Calculated properties

amorphous InGaZnO4 (cooled at 270 K/ps), O atom (neighbours Zn at 1.88 Å (which has 4 O), Zn at 1.92 Å (4 O), Zn at 1.98 Å (4 O), Zn at 2.14 Å (5 O); 3.51 Å from the defect) at an O vacancy (charge 0; the missing O was bonded to 1 In, 1 Ga and 2 Zn; nearest metals Zn at 1.7 Å, Zn at 1.7 Å, Ga at 1.7 Å, In at 2.4 Å and In at 3.4 Å) by LAK ΔSCF on r2SCAN geometries (remark: not checked against measurements; a learned potential made the glass; includes a lasting rearrangement of the glass) -> XPS chemical shift ΔEb of the O 1s level relative to its mean in the defect-free film -0.36 eV